Calculated properties

compound, system, theory, remark, result
amorphous Al2O3 with 7.2 OH per nm², "reaction Ru(dmbd)(CO)3 → Ru(dmbd)(CO)2* + CO (Ru(dmbd)(CO)3 = tricarbonyl(2,3-dimethylbutadiene)ruthenium), 1.11 nm² cell", HSE06-D3(BJ)//r2SCAN+rVV10, r2SCAN+rVV10 missed its lab check on barriers; one patch of a glass that a learned potential made; the slab has a lower form, activation barrier from the adsorbed state 1.63 eV; saddle-point energy relative to the isolated reactants 0.59 eV
α-cristobalite SiO2(101) with 4.9 single silanols per nm², "reaction O-SiH2(NHtBu)* + NH3 → O-SiH2(NH2)* + tBuNH2 (co-reactant's ligand exchange; following O-H* + SiH2(NHtBu)2 → O-SiH2(NHtBu)* + tBuNH2; the grafted Si is bonded to one O of the surface), 1.63 nm² cell", rev-vdW-DF2//r2SCAN+rVV10, r2SCAN+rVV10 missed its lab check on barriers; a higher saddle may lie on the way; a lower path may exist, "activation energy from the adsorbed state 0.87 eV; energy of the transition state above the separated reactants 0.22 eV; energetic span δE, max(E_j − E_i) with state j after state i, desorption included 1.07 eV"
(0001) face of ruthenium with atomic oxygen adsorbed in one of every four hcp hollows (2×2 periodicity), "reaction MoOCl4 → MoCl4* + O*, cell footprint 1.01 nm²", RPBE//r2SCAN+rVV10, r2SCAN+rVV10 missed its lab check on barriers; a higher saddle may lie on the way, activation barrier from the adsorbed state 0.68 eV; saddle-point energy relative to the isolated reactants -0.15 eV
clean AlAs (110) facet, "reaction Sb (adatom) + As (top layer) → Sb (top layer) + As (adatom) (an adatom's exchange into the top layer), cell cross-section 1.36 nm² parallel to the surface", RPBE//r2SCAN+rVV10, not checked against measurements; a lower path may exist, ΔE‡ 1.34 eV; ΔE‡_rev 0.80 eV
clean tungsten (110) surface, "reaction Ru(chd)(CO)3 → C9H7O3Ru* + H* (by C-H scission; Ru(chd)(CO)3 = tricarbonyl(1,3-cyclohexadiene)ruthenium), cell footprint 1.13 nm²", optB88-vdW//r2SCAN+rVV10, r2SCAN+rVV10 missed its lab check on barriers, activation barrier from the adsorbed state 1.60 eV; saddle-point energy relative to the isolated reactants -3.09 eV
"Si(100)-(2×1) with NH2-Si-Si-H dimers, all oriented the same way along the row", "reaction N-H* + SiH2Cl2 → N-SiH2Cl* + HCl (first ligand exchange), cell cross-section 1.18 nm² parallel to the surface", r2SCAN+rVV10, this method missed its lab check on barriers; a barrierless path may exist; a lower path may exist; the saddle covers only part of the step, "forward barrier from an intermediate state 0.20 eV; energy of the transition state above the separated reactants -0.18 eV; energetic span δE, max(E_j − E_i) with state j after state i, desorption included 0.50 eV"
amorphous HfO2 with 6.7 OH per nm², "reaction InMe3 → InMe2* + Me* (InMe3 = trimethylindium), 1.19 nm² cell", optB88-vdW//r2SCAN+rVV10, r2SCAN+rVV10 missed its lab check on barriers; one patch of a glass that a learned potential made; the saddle may be that of another motion, activation barrier from the adsorbed state 0.40 eV; saddle-point energy relative to the isolated reactants -0.76 eV
clean copper (111) surface, "reaction RuO4 → RuO4* (between the inhibitors) at a full inhibitor layer of butanoic acid (bound by nPrCOOH → C4H7O2* + ½ H2; 6.1 per nm²), cell footprint 1.48 nm²", rev-vdW-DF2//r2SCAN+rVV10, "not checked against measurements; the adsorbed precursor is ionized, so this holds only at about one per cell; the inhibitors move aside, over an unknown barrier; the top may be a constrained point on the way into the layer", activation barrier from the adsorbed state 1.85 eV
H-covered GaN(0001)-2×2 with N adatoms, "reaction Al(CH3)3(g) + H* → Al(CH3)2* + CH4(g) (exchange with a surface group; the molecule's C atom bonds to the surface group's H atom, and the rest of the molecule stays on the surface) at a surface N adatom, 1.05 nm² cell", rev-vdW-DF2//r2SCAN+rVV10, not checked against measurements; a lower path may exist, "activation energy from the adsorbed state 0.85 eV; energy of the transition state above the separated reactants 0.05 eV; E_a,rev (from adsorbed products) 1.48 eV; energetic span δE, max(E_j − E_i) with state j after state i, desorption included 0.85 eV"
clean cobalt (0001) surface, "reaction CoCp2 → C10H9Co* + H* (by C-H scission; CoCp2 = bis(cyclopentadienyl)cobalt), cell footprint 0.84 nm²", RPBE//r2SCAN+rVV10, r2SCAN+rVV10 missed its lab check on barriers; crowded by its periodic images; the adsorbed molecule has a nearly broken bond, activation barrier from the adsorbed state -0.56 eV
hydrogen-passivated silicon (001) surface with 2×1 periodicity, "reaction Si2H6(g) + H* → SiH3* + SiH4(g) (exchange with a surface group; the two bonds swap partners) at a surface Ge atom next to Ge, cell cross-section 2.36 nm² parallel to the surface", ωB97M-V//r2SCAN+rVV10 with a CCSD(T) cluster correction, not checked against measurements, "activation energy from the adsorbed state 2.55 eV; energy of the transition state above the separated reactants 2.08 eV; E_a,rev (from adsorbed products) 2.85 eV; energetic span δE, max(E_j − E_i) with state j after state i, desorption included 2.55 eV"
TiN(100) (clean surface), "reaction AlMe3 → AlMe2* + Me* (AlMe3 = trimethylaluminium), cell footprint 1.16 nm²", r2SCAN+rVV10, this method missed its lab check on barriers, activation barrier from the adsorbed state 1.62 eV; saddle-point energy relative to the isolated reactants -0.54 eV
fluorosilicate glass (SiOF) with 7% F (modelled as Si36F8O68), "reaction Si-O + NH3 → Si-NH2 + H-O of one molecule with one Si-O bond, at one 1.63 Å bond picked for a low transition state and for a low product, with the attacked Si bonded to 4 O, and the leaving O to 2 Si at an angle of 123° to the bond", PBE0-D3(BJ) on r2SCAN+rVV10 geometries, "barely checked against measurements; the glass is a bond-switching model; other bonds change too; probably about 0.2 eV too low, to judge by coupled cluster on molecules; includes the molecule's move from another atom, where it may react more easily", E_TS − E(lowest state of the molecule beside the bond) 0.81 eV
Cu2O(100) with 5.6 bridging OH per 100 Å² (model for the native oxide on copper), "reaction O-H* + Ru(C6H6)(chd) → O-Ru(C6H6)(chd·H)* (Ru(C6H6)(chd) = (benzene)(1,3-cyclohexadiene)ruthenium), cell footprint 1.43 nm²", r2SCAN+rVV10, this method missed its lab check on barriers; a lower path may exist, activation barrier from the adsorbed state 1.33 eV; saddle-point energy relative to the isolated reactants 0.34 eV
Ge(110) with a monolayer of H (one on each outermost Ge atom), "etch step (*Ge)(*GeH)2GeH + HF(g) → (*Ge)(*GeH)2GeF + H2(g) (HF replacing H), computational cell spanning 1.36 nm² in the surface plane", rev-vdW-DF2//r2SCAN+rVV10, r2SCAN+rVV10 missed its lab check on barriers, "activation energy from the adsorbed state 1.28 eV; ΔE_TS vs. isolated reactants 1.14 eV; E_a,rev (from adsorbed products) 1.64 eV"
clean (-111)-oriented slab of monoclinic ZrO2, "etch step *OH + *OH → *O + H2O(g) (H2O forming from OH and a neighbouring OH; once the site has reacted with 2 HBr), simulation cell with a 1.33 nm² cross-section parallel to the surface", ωB97M-V//r2SCAN+rVV10, not checked against measurements; a higher saddle may lie on the way; the initial surface may have a lower form; the saddle covers only a later part of the step, kinetic barrier 1.30 eV